Computed values

r2SCAN run on Heusler Cu2InTi [Fm-3m] finished: In 5p orbital occupancy per atom = 3.0, occupied In 5p band center relative to the Fermi level = -3.61 eV
r2SCAN+rVV10 run on C4H2O4 [P2_1/m] finished: C 2p orbital occupancy per atom = 2.2, occupied C 2p band center relative to the valence band maximum = -6.19 eV, H 1s orbital occupancy per atom = 0.4, occupied H 1s band center relative to the valence band maximum = -9.52 eV, O 2p orbital occupancy per atom = 4.7, occupied O 2p band center relative to the valence band maximum = -4.86 eV
r2SCAN run on AlIn5Rh6 [Cmmm] finished: Rh 4d orbital occupancy per atom = 8.5, occupied Rh 4d band center relative to the Fermi level = -2.76 eV, In 5s orbital occupancy per atom = 0.9, occupied In 5s band center relative to the Fermi level = -7.25 eV, In 5p orbital occupancy per atom = 2.0, occupied In 5p band center relative to the Fermi level = -4.42 eV
r2SCAN run on Cs3NpO4(OH)2·3H2O [C2/c] finished: Cs 5p orbital occupancy per atom = 5.9, occupied Cs 5p band center relative to the valence band maximum = -6.54 eV, Np 6d orbital occupancy per atom = 1.8, occupied Np 6d band center relative to the valence band maximum = -2.90 eV, Np 5f orbital occupancy per atom = 3.6, occupied Np 5f band center relative to the valence band maximum = -1.50 eV
r2SCAN run on Cu3Ge4SnSr2 [P-4m2] finished: Cu 3d orbital occupancy per atom = 9.7, occupied Cu 3d band center relative to the Fermi level = -3.34 eV, Sn 5s orbital occupancy per atom = 1.3, occupied Sn 5s band center relative to the Fermi level = -8.39 eV, Sn 5p orbital occupancy per atom = 2.7, occupied Sn 5p band center relative to the Fermi level = -4.47 eV
r2SCAN run on ThMn12-type Fe12Y finished: Y 4d orbital occupancy per atom = 2.4, occupied Y 4d band center relative to the Fermi level = -2.26 eV, Fe 3d orbital occupancy per atom = 6.8, occupied Fe 3d band center relative to the Fermi level = -2.34 eV
r2SCAN run on AgCaPt [Cmcm] finished: Pt 5d orbital occupancy per atom = 9.5, occupied Pt 5d band center relative to the Fermi level = -2.55 eV, Ag 4d orbital occupancy per atom = 9.9, occupied Ag 4d band center relative to the Fermi level = -4.93 eV
r2SCAN run on Sc2Se3 [Fddd] finished: Sc 3d orbital occupancy per atom = 1.6, Se 4p orbital occupancy per atom = 4.7, occupied Se 4p band center relative to the valence band maximum = -2.34 eV